First-principles data

an O vacancy near the interface of SiO2 on Si-strained Si0.5Ge0.5(001) (0.9 Å into the Si0.5Ge0.5 from interface 1, total charge 0, reaction: Si-Si + HF → Si-F + H-Si) was studied in RPBE (remark: one path at one site in one model; the reactants have a lower arrangement; not checked against measurements), where its initial-state energy relative to the isolated neutral site and gas-phase HF equals 0.48 eV. Cleavage on the (01-12) plane of magnesium metal (Mg) (P63/mmc) (cleaved between atomic layers spaced 0.63 Å apart) was studied in RPBE on rescaled r2SCAN geometries (remark: not checked against measurements), where its Griffith work of fracture after relaxation in a 1×1 in-plane cell (both fracture surfaces together) equals 1.293 J m⁻², its ideal work of separation W_sep to create two unrelaxed surfaces equals 1.309 J m⁻² and its rigid-block cohesive strength estimated at the separation of maximum traction in r2SCAN equals 6.83 GPa.